HSE06 gives Sr2Cr2O5N (P4/mmm) a maximum magnitude of the atomic-sphere moment μ(Cr) of 1.69 μ_B, a maximum magnitude of the atomic-sphere moment μ(N) of 0.75 μ_B and a maximum magnitude of the atomic-sphere moment μ(O) of 0.17 μ_B.

HSE06 gives Pd3Cu2O8 (C2/m, #12) a maximum magnitude of the atomic-sphere moment μ(Cu) of 0.76 μ_B.

HSE06 predicts that VInMgO4 (P4_122, #91) has a maximum magnitude of the atomic-sphere moment μ(V) of 1.54 μ_B.

HSE06 gives VAgBr4 (C2/c, #15) a maximum magnitude of the atomic-sphere moment μ(V) of 1.87 μ_B.

HSE06 predicts that RuNiCaAs2 (I-4m2, #119) has a maximum magnitude of the atomic-sphere moment μ(Ni) of 0.44 μ_B and a maximum magnitude of the atomic-sphere moment μ(Ru) of 0.11 μ_B.

HSE06 gives Ce2SbO2 (I4/mmm) a maximum magnitude of the atomic-sphere moment μ(Ce) of 0.85 μ_B and a maximum magnitude of the atomic-sphere moment μ(Sb) of 0.13 μ_B.

HSE06 gives Ti8BiO7 (Cmmm, #65) a maximum magnitude of the atomic-sphere moment μ(Ti) of 0.37 μ_B.

HSE06 predicts that Mo2O13P3 (Cc, #9) has a maximum magnitude of the atomic-sphere moment μ(Mo) of 0.41 μ_B.